At the DFT (r2SCAN) level, Ti2Nb3Co4CuSi5 (space group I-4m2) shows a calculated density of 6.19 g/cm³, a decomposition energy (negative if stable) of 79 meV atom⁻¹ and a cohesive energy of 5.59 eV per atom.
At the a calculation of effective masses (r2SCAN on HSE06's structure, without spin-orbit coupling) level, Zr3SnO8 (space group Pc) shows an absolute CBM offset between spin channels of 0.00 eV, a splitting between the lowest and next conduction bands at the conduction band minimum of 0.26 eV, a minimum VB1–VB2 splitting over states near the VBM of 0.11 eV, a hole effective mass in the lightest direction of 1.56 mₑ, a depth of the highest opposite-spin valence state below the valence band maximum of 0.00 eV and a vertical energy spacing from the valence band edge to the next band below of 0.21 eV.
At the Eliashberg theory (on r2SCAN's linear response, with PBEsol's spin-orbit correction) level, ScHf3N (space group Pmn21) shows a r2SCAN λ⟨ω²⟩ with spin-orbit correction where applied of 218 meV² and an ω_log (r2SCAN, with any SOC correction) of 17.0 meV.
According to DFT (r2SCAN), Y2Zn16In (space group R3m) has a ρph(300 K) along the best-conducting direction (r2SCAN, SOC-corrected where applicable) of 13.29 μΩ cm.
At the hybrid DFT (HSE06) level, ZrRuPo (space group F-43m) shows a calculated minimum direct energy gap of 0.49 eV.
According to r2SCAN, of the electrons alone, at long wavelengths, ScGaAlN3 (space group Cc) has a refractive index anisotropy (Δn) of 0.042 and an optical refractive index of 2.316.
At the DFT-PBEsol level, AgCu4CdSn2Te4Se4 (space group P-42m) shows a calculated density of 6.10 g/cm³, a decomposition energy (negative if stable) of 48 meV atom⁻¹ and a density of states at the Fermi level of 0.31 per eV per atom.
At the r2SCAN+rVV10 level, PdSnS (space group P213) shows a B0 of 109 GPa.